- HfH2Se2 (C2/m, monoclinic): r²SCAN+D3(BJ) (remark: doubtful) electron band mass 0.50 m_0